First-principles data

Calculations on LiSi6S [R-3m] with HSE06 yield a computed least direct gap of 2.04 eV. Calculations on YHSe [P63/mmc, hexagonal] with QSGW with the vertex yield a band gap by QSGW with the vertex of 3.20 eV and a least direct gap by QSGW with the vertex of 3.20 eV. Calculations on Mg2HgIn [P4/mmm, tetragonal] with r2SCAN yield a resistivity at 300 K of a square wire 8 nm wide in r2SCAN of 14.1 μΩ cm. With PET-MAD, harmonic, on a structure that the potential relaxed and DFT didn't, we obtain for Rh3Sn [Pm-3m, cubic] a lowest optical phonon at Γ (negative if imaginary) by a learned potential of 134 cm⁻¹, a highest phonon at Γ without the LO shift by a learned potential of 226 cm⁻¹, a lowest phonon among the waves that double the cell (negative if imaginary) by a learned potential of 67 cm⁻¹, a most imaginary phonon (negative, or 0 if there is none) by a learned potential of 0 cm⁻¹, a top of the phonon spectrum by a learned potential of 244 cm⁻¹ and a mean phonon frequency by a learned potential of 145 cm⁻¹. Calculations on rock-salt lithium chloride [Fm-3m, cubic] with r2SCAN yield an electronic permittivity by r2SCAN of 2.83. In experiments on it, the electronic permittivity is 2.75 (optical). Calculations on disodium peroxide (Na2O2) [P42/mnm, tetragonal] with r2SCAN+rVV10 yield an energy of formation of -1.14 eV per atom. In experiments on Na2O2 (P-62m), the formation enthalpy is -510.9 kJ/mol (298 K). With r2SCAN, we obtain for KYO(CO3) [P-6m2, hexagonal] a volume of 13.8 Å³ per atom. Calculations on LaNiBN [P4/nmm, tetragonal] with r2SCAN+rVV10 yield a density of 7.18 g/cm³, an energy above competing phases of -2 meV/atom, a cohesive energy of 6.14 eV/atom and a states at Fermi level of 0.43 per eV per atom. With PBEsol, we obtain for Li2SrAg2 [I4/mmm, tetragonal] a resistivity at 300 K of a square wire 8 nm wide of 13.7 μΩ cm. With r2SCAN, we obtain for BaCu2Sn2 [C2/m] a density of 6.81 g/cm³, an energy above competing phases of 34 meV/atom, a cohesive energy of 3.65 eV/atom and a states at Fermi level of 0.41 per eV per atom. Calculations on (H3O)GeCl3 [R3, rhombohedral] with HSE06 yield a computed least direct gap of 4.47 eV. Calculations on ordered InTe0.5Se0.5 [R-3m, rhombohedral] with PBE yield an energy of formation of -0.35 eV per atom. With PBEsol, we obtain for CaHgPb6 [Fm-3m, cubic] a logarithmic mean energy of the phonons that couple of 5.1 meV, a London penetration depth without defects of 56 nm, a coherence length without defects of 320 nm, a spread of the superconducting gap over the Fermi surface of 34 % and a product of λ and the phonons' mean square energy of 33 meV². Calculations on Ba2ZnSi [P63/mmc, hexagonal] with r2SCAN yield a density of 4.09 g/cm³, an energy above competing phases of 30 meV/atom, a cohesive energy of 2.93 eV/atom and a states at Fermi level of 0.45 per eV per atom. Calculations on Li3(N3)Br2 [C2/m, monoclinic] with r2SCAN yield a volume of 17.9 Å³ per atom. With r2SCAN, we obtain for holmium oxide chloride (HoOCl) [P4/nmm, tetragonal] an electronic permittivity of 4.04. With r2SCAN+rVV10, we obtain for rubidium germanium tribromide (RbGeBr3) [R-3, rhombohedral] a computed band gap of 3.54 eV. As measured, RbGeBr3 (perovskite) has a band gap of 2.74 eV. With r2SCAN, we obtain for Ni2ZnGe [Fm-3m] a computed band gap of 0.00 eV. With r2SCAN, we obtain for Na3WN3 [Cc, monoclinic] an electronic permittivity of 4.21, a lowest optical vibration of 53 cm⁻¹, a highest vibration at Γ, with the longitudinal shift of 1004 cm⁻¹ and a width of negative permittivity between 770 and 1250 cm⁻¹ of 73 cm⁻¹. Calculations on CsInS2 [C2/c, monoclinic] with r2SCAN+rVV10 yield a density of 4.11 g/cm³, an energy above competing phases of -61 meV/atom and a cohesive energy of 3.61 eV/atom. Calculations on sodium magnesium orthophosphate (NaMgPO4) [I-4, tetragonal] with r2SCAN yield a static permittivity of 4.6. Calculations on K2GeAs2 [Ibam] with HSE06 yield a computed band gap of 1.58 eV. Calculations on HgMo3Te2Se4 [P-6m2, hexagonal] with r2SCAN+rVV10 (remark: without LO-TO splitting) yield a top optical phonon of 347 cm⁻¹. With r2SCAN, we obtain for Pd3CdH [Pm-3m, cubic] a volume of 13.2 Å³ per atom. Calculations on TaH [Cccm] with r2SCAN yield an energy of formation of -0.21 eV per atom. With HSE06, we obtain for PbBiHg2F7 [P1] an energy of formation of -1.98 eV per atom. With r2SCAN, we obtain for Ir3Se8 [R-3, rhombohedral] a volume of 19.8 Å³ per atom. With r2SCAN+rVV10, we obtain for Hg2MoO4 [Pnna] (no spin) an energy of formation of -1.33 eV per atom. Calculations on Li2MgGeS4 [I-4, tetragonal] with at 0 K, r2SCAN yield a largest clamped Pockels coefficient r of 1.21 pm/V, a largest clamped n³r of 10.0 pm/V and a largest clamped n³r over the permittivity along the field of 1.50 pm/V. Calculations on BeGa2Te4 [I-4] with DD-r2SCANH with spin-orbit coupling yield a computed band gap of 1.41 eV. Calculations on CaIn6P6 [R-3m, rhombohedral] (spin-paired calculation) with r2SCAN yield a volume of 25.5 Å³ per atom. With r2SCAN, we obtain for RbTlH2S2 [I4/m, tetragonal] a mean electron mass of 0.36 electron masses.